DFT results

According to DFT (PBEsol), rhombohedral CaPb2 in R-3m has a volume of 33.0 Å³/atom. According to SevenNet-0 (machine-learned potential), orthorhombic PbTaNO2 in Imma has a volume of 13.7 Å³/atom. According to MEAM (force field), tetragonal Ti5Co3 in P4/mmm (at 12 gigapascals) (remark: doubtful: it relaxed to a cell whose proportions differ from the given one's by over 8%) has a volume of 12.8 Å³/atom. At the r2SCAN+rVV10 level, triclinic WSn2S4Se2 in P1 (P1 configuration) shows a volume of 23.0 Å³/atom.